{"formula": "interstitial H near the interface of amorphous Al2O3 on ZnO(11-20)", "case": "1.8 Å into the amorphous Al2O3 from interface 1, bonded to 1 O at charge +1, bonded to 1 Al at charge -1", "xc": "hybrid DFT (HSE06)", "remark": "one site in one model; shallow levels aren't counted", "stable charge state across the ZnO band gap [e]": 1}